Computed values

When ReOsB3 (Pnnm) is calculated with r2SCAN, the bulk modulus B is 359 GPa.
We ran r2SCAN on ZnAl2SiN4 (Pnma, #62) and found that its formation energy from the elements is -1.28 eV/atom.
We ran r2SCAN on silica (SiO2) (C2, #5) and found that its theoretical density is 2.16 g/cm³, its energy relative to competing phases is 11 meV atom⁻¹ and its atomization energy per atom is 6.46 eV/atom. Measurements on SiO2 (hexagonal quartz-like) find a density of 2.65 g/cm³. Measurements on SiO2 (phase not stated) find a cohesive energy of 6.444 eV per atom (crystalline).
We ran HSE06 on rutile titanium dioxide (P42/mnm, #136) and found that its computed minimum direct band gap is 3.39 eV. When TiO2 (P42/mnm) is measured, the smallest direct gap is 3.2 eV (rutile).
We ran r2SCAN on Sc2CSe (P63/mmc, #194) and found that its bulk modulus B is 124 GPa.
When ZrGaGe2 (Cmcm, #63) is calculated with r2SCAN, the theoretical density is 6.96 g/cm³, the energy relative to competing phases is 47 meV atom⁻¹, the atomization energy per atom is 4.51 eV/atom and the density of states at the Fermi level is 0.30 per eV per atom.
We ran r2SCAN on KTlZnB2O5 (P-1) and found that its mean surface energy of the equilibrium morphology is 0.23 J m⁻², its percentage of total facet area from the dominant form in the equilibrium morphology is 60 %, its flatness of the equilibrium crystal habit is 2.37, its crystal elongation from the Wulff construction is 2, its sphericity of the Wulff shape is 0.66 and its energy of formation of a 5 nm nanocrystal is -2.037 eV/atom.
When FeCo5Rh2 (Amm2, #38) is calculated with r2SCAN, the formation energy from the elements is 0.01 eV/atom.